DFT results

At the HSE06 hybrid DFT level, a Mg$_{6}$HfS$_{8}$(210) slab (space group Fm-3m) (terminated by Mg$_{2}$HfS$_{4}$ over Mg$_{4}$S$_{4}$, from the bulk band edges) shows a VBM depth below vacuum of 6.47 eV.
According to r2SCAN+rVV10, a Sr$_{8}$Bi$_{4}$OF$_{2}$(001) slab (space group I4/mmm) (terminated by Sr over Bi, from the bulk band edges) has a VBM depth below vacuum of 3.12 eV.
According to HSE06 hybrid DFT, a CrVMoO$_{7}$(011) slab (space group P-1) (terminated by O over O, V and O, from the bulk band edges) has a VBM depth below vacuum of 9.30 eV.
According to HSE06 hybrid DFT, a Li$_{4}$SeO$_{5}$(001) slab (space group C2/c) (terminated by Li over O and Li, from the bulk band edges) has a VBM depth below vacuum of 6.64 eV.
According to HSE06 hybrid DFT, an antifluorite Na$_{2}$Te(110) slab (terminated by Na$_{2}$Te over Na$_{2}$Te, from the bulk band edges) has a VBM depth below vacuum of 5.21 eV.
At the HSE06 hybrid DFT level, a CaZrSiO$_{5}$(100) slab (space group C2/c) (terminated by O over O and CaZrSiO, from the bulk band edges) shows a VBM depth below vacuum of 8.13 eV.
According to r2SCAN+U, a Ni$_{2}$InSbO$_{6}$(11-20) slab (space group R3) (terminated by O over O, O and Ni$_{2}$InSb, from the bulk band edges) has a VBM depth below vacuum of 7.43 eV.
At the HSE06 hybrid DFT level, a MgCN$_{2}$(10-12) slab (space group P6$_{3}$/mmc) (terminated by N over C, from the bulk band edges) shows a VBM depth below vacuum of 6.69 eV.
According to HSE06 hybrid DFT, the (11-1) surface of CuAlSeS (space group Cc) (ending in Cu over S, from the bulk band edges) has a VBM depth below vacuum of 5.97 eV.
According to r2SCAN meta-GGA, a CoGe(101) slab (space group Pnma) (terminated by Ge over Ge and 2 Co, from the bulk band edges) has a VBM depth below vacuum of 4.94 eV.
At the HSE06 hybrid DFT level, the (110) surface of LaTaON2 (space group Fmmm) (ending in ON over La2Ta2N2, from the bulk band edges) shows a VBM depth below vacuum of 5.11 eV.
According to HSE06 hybrid DFT, a rock salt BaTe(110) slab (terminated by half a layer of BaTe over BaTe, from the bulk band edges) has a VBM depth below vacuum of 4.80 eV. In experiments on BaTe (cubic, Fm-3m), the ionisation energy is 4.8 eV (298 K, photoelectric threshold).